1. Ga2AlAs3 (No. 44): LDA calculated smallest direct gap 0.970 eV
2. Sn4Ge3Si3 (No. 44), -0.75% uniaxial strain along [001]: GFN1-xTB (tight binding) volume 26.7 Å³/atom